DFT results

Q: What does ωB97M-V//ωB97X-D3(BJ) give for the gas-phase fragmentation of precursor ion [Ta(CF3)Cl4]⁺ to rearranged product ion [Ta(CF3)Cl3]⁺ by neutral loss of Cl (remark: not checked against measurements)?
A: The E_diss at 0 K is 1.28 eV.

Q: What does PBE0-D3(BJ)//ωB97X-D3(BJ) give for gaseous MnO⁻ (quintet, anion of: manganese monoxide)?
A: The septet electronic energy relative to the quintet is 0.09 eV.

Task: estimate the transition-state theory on optB88-vdW//r2SCAN+rVV10 result for hexamethyldisilazane adsorbed on amorphous Si3N4 surface with 4.3 NH2 nm⁻² and 4.3 NH nm⁻² (surface cell area 1.16 nm², p = 10 Pa) (remark: not checked against measurements; one patch of a glass that a learned potential made; the slab has a lower form).
Answer: log10 of the equilibrium fractional coverage of the molecular (non-dissociated) precursor state at 250 °C, ignoring its reactions -5.4

Task: estimate the r2SCAN meta-GGA result for the Au(i) defect in 4H-SiC in P63mc, hexagonal (lowest-energy structure taken separately for each charge) (remark: not checked against measurements).
Answer: defect relaxation volume in charge state -1 at E_F = E_VBM 21.4 Å3, V_rel (q = -1, E_F = CBM) 21.0 Å3, dΔE_f/dε for (001) in-plane biaxial strain (positive in tension), q = -1, ε_F = 0 at the VBM -429 meV/%, rate of change of the formation energy with uniaxial-stress tensile strain along [100], q = -1, Fermi energy at the valence band edge, lowest value over orientations -176 meV/% and formation energy change per unit tensile strain under [100] uniaxial stress, highest value over orientations, q = -1, E_F at the valence band maximum -169 meV/%

Task: estimate the ωB97M-V//ωB97X-D3(BJ) result for gaseous VO(OMe)3 (name: trimethoxooxovanadium).
Answer: O 2p character of the orbital vacated on vertical ionization 80 %, H 1s character of the orbital vacated on vertical ionization 13 %, C 2p character of the orbital vacated on vertical ionization 6 % and hole-orbital RMS radius (vertical ionisation) 2.3 angstrom

Task: estimate the B2GP-PLYP-D3(BJ)//ωB97X-D3(BJ) result for the gas-phase dissociative electron attachment e⁻ + GaMe2(acac) → GaMe2 + acac⁻ (acac: acetylacetonato) (remark: not checked against measurements).
Answer: thermochemical threshold at 0 K 2.05 eV

Task: estimate the r2SCAN+rVV10 result for the band of the bend of OH bonded to Si (mixed with the Si-O stretch of OH bonded to Si; the 2nd highest in wavenumber of 3 such; 4 modes per cell) at the reacting site after the step Hf-O-H* + ZrCl4 → Hf-O-ZrCl3* + HCl (earlier: HfCl4 binds at O-H and loses Cl as HCl, then H2O replaces the grafted group's Cl with OH, releasing HCl (three times)) on Q³ α-cristobalite SiO2(101) surface (4.9 SiOH nm⁻²) (simulation cell of 1.6 nm²) (remark: the product may have lower forms).
Answer: fraction of the band's vibrational character from the assigned motion 67 %

Q: What does ωB97M-V/SMD//B3LYP-D4 give for phosphorus–oxygen bond rupture in a cluster model of P2O5–SiO2 glass, PO(OH)2-OSi(OH)3, through acid hydrolysis with the H3O⁺ ion in aqueous media (3 additional explicit water molecules, 1 M etchant, associative mechanism) (remark: this method missed its lab check; in ωB97M-V/SMD it lies below a neighboring minimum, so is no barrier from that side; probably too high, as the hydronium must stay beside the bond)?
A: The Gibbs energy of activation for TS1 measured from the separated reactants (P-O formation and H transfer, 25 °C) is 105.5 kJ mol⁻¹.

Task: estimate the r2SCAN ΔSCF result for an O atom (neighbours Zn at 1.95 Å (which has 4 O), In at 2.13 Å (4 O), In at 2.17 Å (5 O), In at 2.29 Å (5 O); 2.46 Å from the defect) at an O vacancy holding one H (charge +1; as H on metal; the missing O was bonded to 3 In; nearest metals In at 1.8 Å, In at 2.2 Å, In at 2.3 Å, In at 3.2 Å and In at 3.6 Å) in amorphous oxide with a metal composition of In:Ga:Zn = 10:1:1 (remark: not checked against measurements; a learned potential made the glass; without the cell's charged background, about 0.2 eV higher per unit of positive charge).
Answer: O 1s core-level shift (CLS) from the mean O binding energy in the pristine film 0.53 eV

Task: estimate the DD-PBE0 on HSE06 geometries result for Fe on Hf's site in monoclinic HfO2 in P21/c (charge +2, spin 3, about C1 symmetry, nucleus: O with 1 Fe at 1.85 Å and 2 Hf at 2.10 Å, 1.85 Å from the atom with the most spin) (remark: a lower, rearranged state exists).
Answer: ¹⁷O Fermi contact term -2.32 MHz, b(¹⁷O) in A∥ = a + 2b 3.07 MHz, ¹⁷O nuclear quadrupole coupling e²Qq/h -5.37 MHz and net spin within the atom's Voronoi cell 0.005 electrons

Task: estimate the r2SCAN+rVV10 result for an unsupported (0001) slab of corundum-type α-Al2O3 (space group R-3c) containing 8 cation layers (hkl in the 4.8 × 4.8 × 13.0 Å cell setting, O → 2 F substitution at a coverage of 1 per 20 Å² on each surface) (remark: not checked against measurements).
Answer: interlayer relaxation between cation layers 1 and 2 relative to the bulk (numbered from the surface, averaged over both faces) -7.1 %, interlayer relaxation between cation layers 2 and 3 relative to the bulk (numbered from the surface, averaged over both faces) 2.8 %, interlayer relaxation between cation layers 3 and 4 relative to the bulk (numbered from the surface, averaged over both faces) -0.2 % and interlayer relaxation between cation layers 4 and 5 relative to the bulk (numbered from the surface, averaged over both faces) -0.1 %

Task: estimate the r2SCAN-D4//ωB97X-D3(BJ) result for the product complex of the gas-phase abstraction Ru(C2H5)Cp(CO)2 + OH → Ru(CH3CH)Cp(CO)2 + H2O (total electron spin 1/2) (remark: not checked against measurements).
Answer: H − H(separated reactants) at 298 K -121.9 kJ mol⁻¹

Task: estimate the r2SCAN+rVV10 result for the reaction NH2* + H* → NH* + H2(g) (elimination from an adsorbed fragment; the group's H leaves with the other site's H) at two neighbouring top atoms (Ga-NH2 and Ga-H) on GaN(0001) with co-adsorbed H on surrounding sites (3/4 ML H, 1.05 nm² supercell) (remark: the surface rearranged as it relaxed).
Answer: d(H–H) at the TS (bond formed) 0.81 angstrom, TS bond length of the N–H bond that is cleaved 1.91 angstrom, TS bond length of the Ga–H bond that is cleaved 1.98 angstrom and minimum possible magnitude of the imaginary frequency at the saddle point 452 1/cm

Task: estimate the transition-state theory with Eckart tunneling on PBE0-D3(BJ)//ωB97X-D3(BJ) result for the gas-phase abstraction Pt(CH3)2(cod) + OH → Pt(cyclo[CH2CH2CHCHCH2CHCHCH])(CH3)2 + H2O (cod: 1,5-cyclooctadiene) (remark: not checked against measurements; overstated, as the saddle lies below the reactants).
Answer: log10 rate constant (cm3 molecule-1 s-1, 100 °C, high-P limit) -9.6, log10 rate constant (cm3 molecule-1 s-1, 200 °C, high-P limit) -10.1, log10 rate constant (cm3 molecule-1 s-1, 300 °C, high-P limit) -10.5 and log10 rate constant (cm3 molecule-1 s-1, 400 °C, high-P limit) -10.8

Task: estimate the HSE06 on r2SCAN geometries result for an O atom (bonded to 1 In and 2 Ga; 3.24 Å from the defect) at interstitial H (charge +1; as a hydroxyl; nearest metals Ga at 2.4 Å, Zn at 2.6 Å, Ga at 2.6 Å, In at 2.7 Å and In at 2.7 Å) in amorphous InGaZnO4 (cooled at 270 K/ps) (remark: such values missed their lab check; a learned potential made the glass).
Answer: ¹⁷O C_Q 4.94 MHz

Q: What does DFT (PBEsol) give for the band of the scissor of SiH2 bonded to Si (mixed with the scissor of SiH2 bonded to Ge and Si; one mode per cell) at the reacting site after the step Si2H6(g) → Si2H5* + H* (at the two atoms of one dimer (bare Si and bare Ge)) on bare Si(001)-2×1 (simulation cell of 2.4 nm²) (remark: not checked against measurements; the product may have lower forms; rough, from few k-points)?
A: The IR intensity per cell summed over both in-plane directions is 170 km/mol.

Task: estimate the scalar-relativistic r2SCAN result for an isolated pair of neutral Zn and Zr atoms (lowest electronic state found, the interaction energy over the bare nuclei's repulsion) (remark: not checked against measurements).
Answer: Coulomb screening factor for atoms 0.3 Å apart 0.134, Coulomb screening factor for atoms 0.35 Å apart 0.105, Coulomb screening factor for atoms 0.4 Å apart 0.0839, Coulomb screening factor for atoms 0.45 Å apart 0.0671, Coulomb screening factor for atoms 0.5 Å apart 0.0547 and Coulomb screening factor for atoms 0.6 Å apart 0.0363

Task: estimate the r2SCAN + Landauer transport result for Sc impurity at the hcp Ru (10-11)[1-210] symmetric tilt GB (substitutional at Ru site, 2.53 solute atoms/nm²) (remark: this method missed its lab check on pure metals' clean boundaries; may not be converged).
Answer: Δγ_GB (specific resistance change from the clean GB) 0.212 fΩ m², AR 0.496 fΩ m², mean probability of electron backscattering at the interface 44.6 % and ballistic Landauer conductance per unit area 0.8997 ×10¹⁵ S/m²

Q: What does DFT-LDA give for P21/c ZrO2 co-doped with 3.12% Y on the cation sublattice and 1.56% F on the anion sublattice (fully relaxed Zr31YO63F supercell, one special quasi-random structure) (remark: not checked against measurements)?
A: The total energy relative to the ferroelectric orthorhombic phase (Pca21) is -36.1 meV per formula unit.

Q: What does B2GP-PLYP-D3(BJ)//ωB97X-D3(BJ) give for the fragmentation of RuO into ruthenium and oxygen atoms in the vapor phase (remark: not checked against measurements; an atom's spin-orbit lowering may be too small)?
A: The bond dissociation energy at 0 K is 4.95 eV.

Q: What does HSE06 + Boltzmann transport with a constant mean free path give for hexagonal Zr5Al4 in P63/mcm, hexagonal (structure optimized with r2SCAN) (remark: not checked against measurements)?
A: The three-axis-averaged transverse orbital Δρ/ρ(0) at Bℓ = 100 T nm (ℓ the mean free path) is 3.3 %, the three-axis-averaged transverse orbital Δρ/ρ(0) at Bℓ = 1000 T nm (ℓ the mean free path) is 55 %, the orbital Δρ_∥/ρ_0 averaged over three axes at Bℓ = 100 T·nm is 1.5 % and the orbital Δρ_∥/ρ_0 averaged over three axes at Bℓ = 1000 T·nm is 21 %.

Q: What does rev-vdW-DF2 give for the HBr/TiSi(210) adsorption system (Si-terminated surface, crystal axes chosen so that b < c < a) (remark: this method missed its lab check)?
A: The adsorption energy E_ads (negative = bound) is -0.53 eV.

Q: What does r2SCAN+rVV10 give for polar orthorhombic (Pca21) Hf0.5Zr0.5O2 with Ta on 3.12% of the cation sites and N on 1.56% of the anion sites (stress-free, one quasi-random Zr16Hf15TaO63N cell, uniform polarization reversal through the tetragonal structure) (remark: not checked against measurements)?
A: The ΔE_sw (switching barrier) is 60.3 meV per formula unit, the energy difference between the reversed and initial states at fixed dopant positions is -0.2 meV per formula unit and the switched charge density along c divided by two (P_s) is 53.5 μC/cm2.

Task: estimate the ωB97M-V//ωB97X-D3(BJ) result for the SiHBr⁻ + F dissociation channel of isolated SiHFBr⁻ (remark: not checked against measurements).
Answer: E_diss at 0 K 6.05 eV

Task: estimate the DD-r2SCAN result for B(Mg)-B(Mg) in periclase (MgO) (lowest-energy structure taken separately for each charge) (remark: not checked against measurements).
Answer: trap level E_t − E_v (0/+2) 4.84 eV, dε(+2/0)/dP, referenced to the VBM -9 meV/GPa and pressure coefficient of the (+2/0) transition level relative to the conduction band, as depth below the CBM 74 meV/GPa

Task: estimate the HSE06 ΔSCF result for a Si atom (bonded to 4 O at 1.58 to 1.74 Å; 2.3 Å from the defect's centre; 2.4 Å into the amorphous SiO2 from the interface) at interstitial H (charge +1; 1.3 Å into the amorphous SiO2 from the interface) in a stack of SiO2 on Si0.75Ge0.25(110) strained to Si (remark: atoms' shifts narrowly missed their lab check; one small model of the interface; the frozen core made Si's shifts 12% too large in test molecules; includes this model's interface dipole).
Answer: ΔBE(Si 2p) vs. the interior average of defect-free Si0.75Ge0.25 4.83 eV

Task: estimate the LC-ωPBE-D3(BJ)/SMD//B3LYP-D4 result for the splitting of the silicon model compound SiF3-SiH3 at the Si-Si bond by the F⁻ anion in water (3 additional explicit water molecules, 1 M etchant, associative mechanism) (remark: this method missed its lab check).
Answer: activation free energy at 25 °C (largest rise from the reactants or any earlier minimum) 91.4 kJ mol⁻¹ and lg(k/s⁻¹) per bond from Eyring theory at 25 °C and c(etchant) = 1 mol/L -3.2

Task: estimate the RPBE//rev-vdW-DF2 result for HCN(ads) → CN(ads) + H(ads) on Si-terminated TaSi2(10-12) (remark: not checked against measurements; the surface itself rearranges).
Answer: reaction energy with each species adsorbed separately 0.42 eV

Q: What does rev-vdW-DF2 give for HCOOH* dissociation into HCO* and OH* on Br-precovered Mo(110) (5.3 Br/nm²) (A = 1.12 nm²) (remark: not checked against measurements; the layer rearranges into a higher form than its reference, and a lower one may exist)?
A: The reaction energy with each species adsorbed separately is -1.36 eV.

Task: estimate the ωB97X-D3(BJ) result for gaseous i-Si4H10⁺ (doublet, cation of: isotetrasilane).
Answer: Si–H distance (center to ligand) 1.481 angstrom, shortest Si-Si distance (center to ligand) 2.340 Å, longest Si-Si distance (center to ligand) 2.431 Å, smallest H-Si-Si angle (at the central atom) 108 degrees, largest H-Si-Si angle (at the central atom) 120 degrees and smallest Si-Si-Si angle (at the central atom) 78 degrees

Task: estimate the DD-RSH-CAM result for the Pb(Zn) defect in B4 ZnO.
Answer: no-phonon line energy for hole trapping by the defect in charge state +1 2.14 eV, Franck–Condon relaxation energy on hole trapping by the +1 charge state 0.98 eV, average phonon energy for hole capture in charge state +1 64 meV, Huang–Rhys factor (lower bound) for hole capture in the +1 charge state 15.4, classical energy barrier for hole capture by multiphonon emission at charge +1 0.34 eV and vertical emission energy for radiative hole capture by the +1 state 1.16 eV

Task: estimate the LAK ΔSCF on r2SCAN geometries result for a Ga atom (with a share of the trapped electrons; neighbours O at 1.90, 1.94 and 1.99 Å; nearest metal Ga at 2.46 Å; 1.87 Å from the defect) at an O vacancy (charge 0; the missing O was bonded to 3 Ga; nearest metals Ga at 1.7 Å, Ga at 1.9 Å, Ga at 3.1 Å, Ga at 3.2 Å and Ga at 3.7 Å) in Ga2O3 (amorphous) (remark: not checked against measurements; a learned potential made the glass; includes a lasting rearrangement of the glass).
Answer: Ga 2p core-level shift (CLS) from the mean Ga binding energy in the pristine film -0.44 eV